1. WSeTe, nanosheet, uniaxial ε = +1.5% along the shortest lattice translation: DFT-PBE electronic density of states near the Fermi level (within about 0.2 eV) 0.226 states/eV per atom, strain energy per atom 1.353 meV/atom, uniaxial stress (tension positive) 0.946 N/m